Ba2IrZnO6 [Fm-3m], +2% equibiaxial strain in (001) by PET-OMat-S (machine-learned potential) (remark: not the ground state) -> min. optical phonon freq. at Γ (imag. as negative) 63.66 cm-1
Au2AgZn [Pm] by DFT-r2SCAN -> min. optical phonon freq. at Γ (imag. as negative) 22.79 cm-1
HfZr2Co3Zn3In3 [Imm2], +1.5% equibiaxial strain in (001) by DFT-PBEsol -> min. optical phonon freq. at Γ (imag. as negative) 39.34 cm-1
Ga2Al2P3Sb [C2], at the lattice parameters of Ga2Al2As3Sb by DFT-HSE06 -> min. optical phonon freq. at Γ (imag. as negative) 101.6 cm-1
LiAgO2 [C2/c] by DFT-HSE06 -> min. optical phonon freq. at Γ (imag. as negative) 108.3 cm-1
TiGeS2Se2 [C2/m], at the lattice parameters of SiGeS2Se2 by rVV10 -> min. optical phonon freq. at Γ (imag. as negative) 24.18 cm-1
NaInTe2 [I4/mcm] by DFT-PBEsol -> min. optical phonon freq. at Γ (imag. as negative) 45.59 cm-1
Be2SSe [P-4m2] by DFT-HSE06 -> min. optical phonon freq. at Γ (imag. as negative) 193.8 cm-1
K2YO6Br [Fm-3m] by BLYP -> min. optical phonon freq. at Γ (imag. as negative) 96.37 cm-1
Be2Al2Si2P5N [P1], uniaxially strained by -3.6% along [100], zero transverse strain by DFT-PBEsol -> min. optical phonon freq. at Γ (imag. as negative) 113.1 cm-1
KLiBe2As2 [P-3m1] by DFT-PBEsol -> min. optical phonon freq. at Γ (imag. as negative) 79.45 cm-1
TaAuPtPd [I-4m2] by DFT-PBEsol -> min. optical phonon freq. at Γ (imag. as negative) 110.0 cm-1, ρ_ab (phonon-limited, 300 K) 30.12 μΩ-cm, c-axis resistivity due to electron-phonon scattering at room temperature 70.38 μΩ-cm, λ_e-ph 0.417, electronic mean free path ℓ at room temperature 4.922 nm
RbCsPtF6 [P312] by DFT-HSE06 -> min. optical phonon freq. at Γ (imag. as negative) -40.20 cm-1
GaTaO4 [F-43m] by DFT-HSE06 -> min. optical phonon freq. at Γ (imag. as negative) 38.07 cm-1
MgCu2SiSeTe3 [Cm] by DFT-r2SCAN -> min. optical phonon freq. at Γ (imag. as negative) 52.81 cm-1
LiNbO3-type MgTiO3 [R3c], uniaxial strain ε = -1% along [0001] by DFT-PBEsol -> min. optical phonon freq. at Γ (imag. as negative) 242.4 cm-1, mean κ_lat (T = 300 K) 11.83 W/m-K, in-plane (⊥ c) lattice thermal conductivity at room temperature 12.02 W/m-K, c-axis κ_lat at room temperature 11.46 W/m-K, average κ_L at room temperature (isotopically pure) 11.96 W/m-K; vs lab value: unstrained MgTiO3 (R-3): thermal conductivity 6.7 W/(m K) (ceramic, 298 K, 1.7% porosity)
Ge2STe [R3m], at 2 GPa by rVV10 -> min. optical phonon freq. at Γ (imag. as negative) 61.48 cm-1
Ag2CdGeSe3Te [Cm], +1.6% equibiaxial strain in (010) by vdW-DF2 -> min. optical phonon freq. at Γ (imag. as negative) 23.23 cm-1
Sc2GeTe [P63/mmc], uniaxial strain ε = +2.4% along [11-20] by DFT-PBEsol -> min. optical phonon freq. at Γ (imag. as negative) 77.78 cm-1
ZrSn2 [I4/mcm], at the lattice parameters of NbSn2 by PET-MAD-S 1.6 (machine-learned potential) -> min. optical phonon freq. at Γ (imag. as negative) 61.25 cm-1
MoP2 [C2/m], under 6 GPa pressure by DFT-HSE06 -> min. optical phonon freq. at Γ (imag. as negative) 197.2 cm-1
YAuGa [P63/mmc] by MACE-MPA-0 (machine-learned potential) -> min. optical phonon freq. at Γ (imag. as negative) -46.30 cm-1
Cu3As [Pm-3m] by DFT-r2SCAN -> min. optical phonon freq. at Γ (imag. as negative) -97.38 cm-1
Zr3TiN2 [Amm2] by PET-MAD-S 1.6 (machine-learned potential) -> min. optical phonon freq. at Γ (imag. as negative) 10.01 cm-1
Ba2LuBiO6 [R-3] by DFT-r2SCAN -> min. optical phonon freq. at Γ (imag. as negative) 19.16 cm-1, ⟨ε_∞⟩ 4.599, directionally averaged long-wavelength refractive index 2.144, n_e − n_o -0.011
CuHg2GaTe4 [I-4] by DFT-r2SCAN -> min. optical phonon freq. at Γ (imag. as negative) 27.40 cm-1, in-plane (⊥ c) lattice thermal conductivity at room temperature 1.478 W/m-K
CaAl2Se4 [I422] by DFT-PBEsol -> min. optical phonon freq. at Γ (imag. as negative) 58.71 cm-1, ⟨ε_∞⟩ 6.412, mean κ_lat (T = 300 K) 1.877 W/m-K, in-plane (⊥ c) lattice thermal conductivity at room temperature 1.070 W/m-K, c-axis κ_lat at room temperature 3.491 W/m-K, average κ_L at room temperature (isotopically pure) 1.903 W/m-K
Cs2MgI2Cl2 [I4/mmm], uniaxial strain ε = -0.75% along [100] by DFT-PBEsol -> min. optical phonon freq. at Γ (imag. as negative) 35.14 cm-1, ⟨ε_∞⟩ 3.290, directionally averaged long-wavelength refractive index 1.814
Hg2Cd2Se3Te [Pm], +1.5% equibiaxial strain in (100) by PET-OMAD-S+D3(BJ) (machine-learned potential) -> min. optical phonon freq. at Γ (imag. as negative) 12.10 cm-1
L11 PtAg [R-3m] by DFT-PBEsol -> min. optical phonon freq. at Γ (imag. as negative) 80.21 cm-1
MoPt2 [Immm], uniaxially strained by -3% along [010], zero transverse strain by PET-OMAD-S (machine-learned potential) -> min. optical phonon freq. at Γ (imag. as negative) 118.6 cm-1
K2CaCl4 [C2/m] by DFT-r2SCAN -> min. optical phonon freq. at Γ (imag. as negative) 69.99 cm-1, ⟨ε_∞⟩ 2.470, directionally averaged long-wavelength refractive index 1.572